{"compound": "(110) Zr2NbBi surface", "space_group": "P4/mmm", "system": "film 12.9 angstroms in thickness", "method": "HSE03", "density of states within about 0.2 eV of the Fermi level [states/eV per atom]": 0.626}
{"compound": "Hf3SiN", "system": "thin film exposing the (110) face, roughly 10 angstroms thick, using the ordered phase's crystallographic axes, outermost hafnium atoms replaced by zirconium", "method": "PBEsol", "work function [eV]": 3.47}